First-principles data

| Compound | Symmetry | Theory | Result |
|---|---|---|---|
| CoNi2B | #63 | r2SCAN meta-GGA | average QTAIM atomic volume of Co 10.0 Å3; average QTAIM atomic volume of Ni 10.0 Å3; average QTAIM atomic volume of B 7.0 Å3 |
| Nb2CuC | #194 | r2SCAN meta-GGA | average interband dielectric loss factor ε″ over the 800–2500 nm band 33 |